[DFT-LDA] a bilayer of PtSSe (Se-Pt-S from the bottom) on ZrS2 in AbC CaB stacking, sites lettered from the bottom, anions in capitals, strained to a common lattice (remark: not checked against measurements): E_rel (reference: AbC AbC stacking) = 93.74 meV per unit cell, distance from the top atomic plane of the lower layer to the bottom atomic plane of the upper layer = 3.471 Å, potential step (top vacuum minus bottom vacuum) = -435.3 mV
[dielectric-dependent r2SCAN hybrid on r2SCAN geometries] SiC in F-43m, B on Si's site at the Si core of the 90° Shockley partial, Burgers vector 1/6⟨112⟩, line along ⟨110⟩, glide plane (111), core structure: glide set, with the double-period reconstruction, one defect per 12.3 Å of line (remark: the same calculation in r2SCAN missed its lab check in Si): binding energy to the dislocation (positive = attractive) for a mid-gap Fermi level, charge state +1 at the core and -1 in the bulk = 1.99 eV